Simulation summary

A15 V3Co; r²SCAN, quasi-harmonic to first order; mean linear thermal expansion at 300 K by r2SCAN: 6.7 10⁻⁶/K; mean linear thermal expansion from 300 to 1000 K by r2SCAN: 7.4 10⁻⁶/K; mean Grüneisen parameter at 300 K by r2SCAN: 1.46; thermal pressure coefficient at 300 K by r2SCAN: 4.51 MPa/K